## Ba6Bi3O2 (I4/mmm, #139)
LDA results
formation energy: -1.8 eV/atom

## SnSi4 (I41/amd, #141)
PBEsol results
polycrystalline shear modulus in the Voigt-Reuss-Hill approximation: 48.59 GPa
VRH-averaged elastic modulus E: 121.0 GPa
C11: 150.8 GPa
C12: 32.54 GPa
C13: 54.21 GPa

## ScGeBiTe4, sheet, +3% biaxial strain in its plane
r2SCAN results
remark: doubtful
ionization potential: 6.1 eV

## CaLaAgSSe2 (Cmcm)
PBEsol results
bulk modulus K: 53 GPa

## Sn3Si2 (R3m, #160), +1.6% uniaxial strain along [11-20]
GFN1-xTB (tight binding) results
V/N: 29 Å³ per atom

## Cr4ZrSe8 (P-3m1, #164), +2.25% biaxial strain in the (0001) plane
PBEsol results
cell length a: 7.255 angstrom
cell parameter along the c axis: 5.696 angstrom
crystallographic density Dx: 5.954 g cm⁻³
avg. NN distance rNN: 2.530 angstrom
d_min(Zr–first shell): 2.687 angstrom
longest Zr–neighbour distance in the first coordination sphere: 2.848 angstrom

## TiVS2 (P312)
r2SCAN-L results
remark: doubtful: it includes the strain energy of another functional's geometry
energy difference ΔE with respect to the P-31m ordered configuration: -3.055 meV atom⁻¹

## HfSnS2Te2 (P-3m1), +2% biaxial strain in the (0001) plane
LDA results
average DOS within approximately ±0.2 eV of the Fermi level: 0.189 states/eV per atom

## RbAg3I6 (Cmmm, #65)
PET-OMAD-S (machine-learned potential) results
V/N: 36 Å³ per atom

## Ag7Au2 (I4/mmm, #139)
EAM (force field) results
V/N: 17 Å³ per atom

## AuAg4Zn4 (I4/mmm, #139)
HISS results
average DOS within approximately ±0.2 eV of the Fermi level: 0.241 states/eV per atom

## C4H12Br4FeP (F-43m, #216), +2% biaxial strain in the (001) plane, other dimensions held
r2SCAN+D3(BJ) results
avg. NN distance rNN: 1.408 angstrom
d_min(C–first shell): 1.090 angstrom
longest C–neighbour distance in the first coordination sphere: 1.090 angstrom

## GaAl3P2As2 (C2)
r2SCAN results
energy difference ΔE with respect to the Amm2 ordered configuration: -0.037 meV atom⁻¹

## Al3NbMo4 (P4/mmm, #123)
SCAN results
average DOS within approximately ±0.2 eV of the Fermi level: 0.566 states/eV per atom

## Cd5Zn3S7Te (Cm, #8)
PET-OMat-S (machine-learned potential) results
V/N: 25 Å³ per atom

## Mn3Co4Ga (I4/mmm)
v2-sregTM results
average DOS within approximately ±0.4 eV of the Fermi level: 0.692 states/eV per atom
spin polarization P close to the Fermi level: 56.85 %
highest spin moment of any atom: 2.810 μB

## CO2 (P42/mnm, #136), at 1 GPa
DD-RSH-CAM results
calculated min. direct gap: 12.74 eV

## TiW6Al (P4/mmm, #123)
HSE06 results
calculated band gap Eg: 0.0 eV

## SrHfN2O8 (P-3, #147)
r2SCAN results
photon energy at which the absorption coefficient reaches 10 μm⁻¹: 4.667 eV
R(589 nm): 9.598 %
refractive index at 589 nm: 1.898
extinction coefficient at 589 nm: 0.000
refractive index at 193 nm: 2.283
extinction coefficient at 193 nm: 0.675

## NiWAs2 (P63/mmc), on the lattice of NiWP2
HSE06 results
calculated band gap Eg: 0.0 eV

## MgNi5Al2 (I4/mmm, #139)
PET-OMat-S (machine-learned potential) results
bulk modulus K: 145 GPa

## CaGa2AsPO7 (R3, #146)
r2SCAN results
formation energy: -2.1 eV/atom

## GeBiSbTe4 (Cm, #8), -1.2% biaxial strain in the (100) plane
LDA results
calculated min. direct gap: 0.305 eV
expt.: unstrained GeBiSbTe4 (trigonal, R-3m): band gap 0.2 eV

## Sn6SSe4Te (P3m1, #156)
PBEsol results
V/N: 27 Å³ per atom

## wurtzite MgSe (P63mc, #186)
GLLB-SC results
hole effective mass (harmonic mean over directions): 0.695 m_e

## HfSn2Se6 (C2/m)
PET-OMat-S (machine-learned potential) results
remark: doubtful: it includes the strain energy of another functional's geometry
formation energy: -0.6 eV/atom

## 4H-SnS2, -2% uniaxial strain along [11-20]
HSE06+D3 results
V/N: 23 Å³ per atom

## Kr (Fm-3m, #225), at 6 GPa
LDA results
average electron effective mass: 0.32 m_e
expt.: Kr (solid, Fm-3m) at ambient pressure: electron mass 0.5 m_e (from Wannier series of methyl iodide impurity, impurity absorption spectra)

## HfCuPb (P63/mmc, #194)
r2SCAN+rVV10 results
remark: doubtful
average DOS within approximately ±0.2 eV of the Fermi level: 0.332 states/eV per atom

## PtIrNiSi3 (Pm)
HSE06 results
average DOS within approximately ±0.4 eV of the Fermi level: 0.141 states/eV per atom

## BeNaAgSiSe4 (I-4, #82), I-4 order with 33% unlike pairs
HSE06 results
calculated band gap Eg: 1.7 eV

## C8H5ClN4 (P-1), +1% biaxial strain in the (001) plane
CHGNet 0.3.0+D3(BJ) (machine-learned potential) results
strain energy: 0.822 meV atom⁻¹
mean in-plane normal stress in the tension-positive convention: 0.229 GPa